- Ag1 Ca1 F1 Te1 (No. 129): r²SCAN+rVV10 formation enthalpy -2.09 eV atom⁻¹
- In1 Nb1 O3 (No. 160): DFT-r2SCAN hole effective mass in the heaviest direction 0.55 m0, smallest vertical gap to the next band up among states near the conduction band edge 0.00 eV, magnitude of the exchange splitting of the conduction band edge 0.00 eV, energy separation between the VBM and the opposite-spin valence band edge 0.00 eV, larger of the average electron and hole effective masses 1.74 m0